a (001)-oriented monoclinic PdNi2 surface [C2/c] (8.4-Å-thick slab) was studied in vdW-DF (remark: doubtful: it includes the strain energy of another functional's geometry), where its surface energy equals 1.48 J/m2. In the lab, the (110) surface of InP (F-43m) shows a surface energy of 0.86 J/m² (single crystal, (110) face, indentation bend fracture). Within r2SCAN, a (110)-oriented cubic indium phosphide surface [F-43m] (16.6-Å-thick slab) is found to have a surface energy of 0.72 J/m2. A sheet of monoclinic W3S5Te [Cm] (layer number N = 1) was studied in HSE06@PBE, where its computed smallest direct gap equals 2.347 eV. Within PBEsol, substitutional As on the Sn site in zincblende Sn0.5Si0.5 (sublattice concentration 1/16) is found to have a substitution energy of 0.64 eV. A sheet of HfZr2TiS8 was studied in SevenNet-0 (machine-learned potential), where its energy of mixing from Hf3TiS8 and Zr3TiS8 as such sheets equals 0.252 meV/atom. The (11-20) surface of ScBC [P63/mmc] (7.3 Å film) was studied in PBEsol, where its work function equals 3.55 eV. Within PBE+D3(BJ), substitutional Bi on the Zn site in a sheet of ZnIn2S4 (zinc indium sulfide) (in-plane biaxial strain ε = +1.2%, substitution fraction 1/4) (remark: doubtful) is found to have a work function of 3.85 eV. Substitutional Bi on the Ge site (site 1 of 3) in trigonal SnSi2Ge3 [P3m1] (sublattice concentration 1/12) was studied in PBEsol, where its density of states within about 0.4 eV of the Fermi level equals 0.160 states/eV per atom. Within LDA, orthorhombic InGa2AlSb4 [Ima2] is found to have a formation energy of -0.10 eV/atom. LiAgF2 [P63/mmc] was studied in PET-MAD-S 1.6 (machine-learned potential), where its volume equals 11.0 Å³/atom. Substitutional Ni on the Co site in orthorhombic ZrCoH3 (zirconium cobalt hydride) [Cmcm] (with 25% nickel) was studied in PBEsol, where its lattice constant a equals 3.507 Å, its lattice constant b equals 10.31 Å, its lattice constant c equals 4.238 Å, its mean distance from the doped site to its 4 nearest neighbours equals 1.726 Å and its change in volume per atom equals 0.403 %. Within rVV10, substitutional As on the P site in trigonal MoP (molybdenum phosphide) [P3m1] (sublattice concentration 1/18) (remark: doubtful: it includes the strain energy of another functional's geometry) is found to have a substitution energy of 1.11 eV. Within PBE, a (001)-oriented orthorhombic NbPS surface [Immm] (12.0-Å-thick slab) is found to have a mean distance to the nearest neighbour of 2.464 Å, a distance between the film's outermost nuclei of 10.77 Å and a shortest distance between two atoms of 2.270 Å. A sheet of 2H-tantalum disulfide (3 layers thick) was studied in PBE+D3(BJ), where its mean distance to the nearest neighbour equals 2.469 Å, its height between the outermost atoms equals 14.91 Å and its mean spacing of the layers equals 5.879 Å. a (100)-oriented orthorhombic In2GaN3 surface [Cmc21] (10.4-Å-thick slab) was studied in LDA, where its computed band gap equals 0.57 eV. Within PBEsol, substitutional Ti on the La site in trigonal La2O2Se (lanthanum oxyselenide) [P-3m1] (sublattice concentration 1/12) is found to have a substitution energy of 3.40 eV. Within PBEsol, the (11-20) surface of GeSiCSn [P3m1] (3.7 Å film) is found to have a surface energy of 0.84 J/m2. Within PBEsol, a (100)-oriented tetragonal Sr2ZrTiO6 surface [I4/m] (8.4-Å-thick slab) is found to have a surface energy of 1.15 J/m2. Substitutional Sn on the As site in trigonal Ga2AlP2As [P3m1] (sublattice concentration 1/4) was studied in PBE0 (remark: doubtful), where its net spin moment of the cell equals 0.000 μB and its largest spin moment on one atom equals 0.000 μB. Within r2SCAN+D3(BJ)-ATM, triclinic Sn2SiGeO8 [P1] (remark: doubtful) is found to have a hole mass (harmonic mean over directions) of 5.877 m_e. a (100)-oriented orthorhombic GeTiO4 surface [Cmmm] (16.2-Å-thick slab) was studied in PBE, where its ionization energy equals 7.48 eV. monoclinic Bi2Sb2SeTe5 [Pm] was studied in PET-OMat-S+D3(BJ) (machine-learned potential), where its volume equals 32.2 Å³/atom. a (010)-oriented orthorhombic ordered Hf0.5Ti0.5Si surface [Pmc21] (5.1-Å-thick slab) was studied in SevenNet-l3i5 (machine-learned potential), where its surface energy equals 2.00 J/m2. cubic MoRuSi [F-43m] was studied in PET-OMat-S (machine-learned potential), where its formation energy equals -0.22 eV/atom.